{"compound": "rhombohedral Zn₃Hg₂S₂Te₃", "space_group": "R3m, rhombohedral", "system": "[11̄00]–[112̄0] shear strain: +3%", "method": "DFT (PBEsol)", "strain energy [meV per atom]": 1.357, "shear stress component [GPa]": 0.593}
{"compound": "orthorhombic Bi₂Sc₃Se", "space_group": "Immm, orthorhombic", "method": "DFT (PBEsol)", "K0 [GPa]": 71}
{"compound": "trigonal AlGaScN₃", "space_group": "P3m1, trigonal", "system": "(0001)-plane biaxial strain: +1.5%, cell clamped out of plane", "method": "r2SCAN meta-GGA", "theoretical minimum vertical band gap [eV]": 2.550}
{"compound": "rhombohedral In₂Lu₂S", "space_group": "R3̄m, rhombohedral", "system": "using the Sc₂In₂S cell parameters", "method": "DFT (PBEsol)", "frequency of the lowest Γ-point optical mode (negative values denote imaginary frequencies) [cm^-1]": 47.72}
{"compound": "tetragonal GaFrO₂", "space_group": "I4̄2d, tetragonal", "system": "ε_biax = -1.2% in the (001) plane", "method": "HSE06 hybrid DFT", "theoretical minimum vertical band gap [eV]": 4.572}
{"compound": "KNa2VO4", "space_group": "I-42m", "system": "at 5 GPa", "method": "vdW-DF3-opt2", "frequency of the lowest Γ-point optical mode (negative values denote imaginary frequencies) [cm^-1]": 143.4}
{"compound": "CaPbC4N4S4", "space_group": "C2", "method": "r2SCAN meta-GGA", "average electron effective mass [m₀]": 0.91}
{"compound": "BaK2SnS2Se2", "space_group": "C2", "method": "PET-OMAD-S (machine-learned potential)", "average volume per atom [Å³/atom]": 33.1}